First-principles data

1. BaZnBiH (P3m1), on the lattice of SrZnBiH: PET-OMat-S (machine-learned potential) bulk elastic modulus 53 GPa
2. BiTaS4 (#10): rVV10 bulk elastic modulus 37 GPa
3. Cd3Hg2Se2Te3 (#8): MACE-MPA-0 (machine-learned potential) bulk elastic modulus 35 GPa
4. Au5In (#123): HSE bulk elastic modulus 110 GPa
5. NaAg2YCl6 (#146): GGA-PBEsol bulk elastic modulus 34 GPa
6. Co4Pt5Ni (#10): EAM (force field) bulk elastic modulus 231 GPa
7. CuTi2Sb3 (#115): r²SCAN bulk elastic modulus 100 GPa
8. Ta4Fe2NiPtSn4 (#82): r²SCAN bulk elastic modulus 177 GPa
9. TiV2Fe (#71): GGA-PBEsol bulk elastic modulus 203 GPa
10. AgCrTe2 (#166): GGA-PBEsol bulk elastic modulus 48 GPa
11. Cs2TiClBr5 (#107), same cell size and shape as Cs2HfClBr5: PET-MAD-S 1.6 (machine-learned potential) bulk elastic modulus 9 GPa
12. HfZr5N6 (#189): SevenNet-0 (machine-learned potential) bulk elastic modulus 195 GPa
13. RhPdIn2 (#123), initialized in form 2 of P4/mmm: PET-OMat-S (machine-learned potential) bulk elastic modulus 126 GPa
14. Hf4Ta4Ti7Mn (#215): SevenNet-l3i5 (machine-learned potential) bulk elastic modulus 128 GPa
15. AgMnTiSe4 (Imma): MACE-MPA-0 (machine-learned potential) bulk elastic modulus 56 GPa
16. ScIr2Al (#225), same cell size and shape as ScIr2Cd: r²SCAN bulk elastic modulus 127 GPa